Calculated properties

a-In-Ga-Zn-O with an In:Ga:Zn atomic ratio of 3:1:2 by r2SCAN meta-GGA (remark: a learned potential made the glass; sensitive to soft modes) => ionic part of the static dielectric constant 10.0
gas-phase dissociative ionization e⁻ + Mo(EtCp)2H2 → Mo(EtCp)2H + H⁺ + 2 e⁻ by r²SCAN-D4//ωB97X-D3(BJ) (remark: not checked against measurements) => thermochemical threshold at 0 K 16.37 eV
clean In₂O₃(111) surface of the bixbyite phase, reaction InCl3(py)* + pyridine(g) → InCl3(py)2* (py = pyridine) at a top In atom (originally bonded to 5 O), 1.78 nm^2 surface supercell by RPBE//r²SCAN+rVV10 (remark: not checked against measurements; a state may be metastable) => ΔE_rxn for the ligand-uptake step -0.14 eV
gas-phase ion-pair formation e⁻ + Zr(NCO)(OMe)3 → Zr(NCO)(OMe)2⁺ + OCH3⁻ + e⁻ by PBE0-D3(BJ)//ωB97X-D3(BJ) (remark: not checked against measurements) => thermochemical threshold at 0 K 9.69 eV